Calculated properties

| Formula | Space group | System | Method | Result |
|---|---|---|---|---|
| AuCs2Sb | Cmcm | - | PET-OMat-S (machine-learned potential) | incompressibility 13 GPa |
| Mn3Nb2Ta | I4/mmm | I4/mmm atomic arrangement with 56% mixed pairs | MACE-MPA-0 (machine-learned potential) | formation energy from the elements -0.21 eV per atom |